{"formula": "MgMoO4", "sg": "P21/c", "xc": "r²SCAN", "lowest optical phonon at the zone centre (negative if imaginary) [cm⁻¹]": 12.27}
{"formula": "LaAuSn", "sg": "P63mc", "case": "+2% biaxial strain in the (0001) plane", "xc": "r²SCAN", "lowest optical phonon at the zone centre (negative if imaginary) [cm⁻¹]": 50.67}
{"formula": "cubic Kr", "sg": "Pm-3n, #223", "case": "external pressure of 1.5 GPa", "xc": "HSE06+D3", "lowest optical phonon at the zone centre (negative if imaginary) [cm⁻¹]": 22.68}
{"formula": "Li4HfS4", "sg": "I-42m", "xc": "PBEsol+SOC", "lowest optical phonon at the zone centre (negative if imaginary) [cm⁻¹]": 113.1}